## Ge5Si in No. 156, (11-20) surface plane, 6.1 Å film, hydrogen-capped
PBE results
γ (relative to bulk and molecular H2): 0.294 J/m²

## In2AlSb2As in No. 156, (11-20) surface plane, 4.4 Å film
SevenNet-0 (machine-learned potential) results
specific surface energy: 0.31 J/m²

## GaAlN2 in No. 31, (100) surface plane, 6.3 Å film
PBE+D3(BJ) results
EA: 3.53 eV

## ilmenite TiFeO3 in No. 148, (10-11) surface plane, 8.3 Å film
HSEsol results
remark: doubtful: this k-mesh is coarse for a metal
ionization potential: 5.24 eV

## BiF3 in Pnma, (100) surface, 9.8 Å film
HSE06 results
calculated band gap: 5.80 eV

## CdHgSSe in No. 160, (11-20) surface plane, 8.5 Å film
PBE results
ionization potential: 5.61 eV

## gadolinium oxyselenide in No. 164, (11-20) surface plane, 7.7 Å film
PBEsol results
net magnetic moment μ: 2.80 μB/atom

## Li3Cu2O4 in No. 12
PBE results
remark: doubtful
near-E_F spin polarization: 56.62 %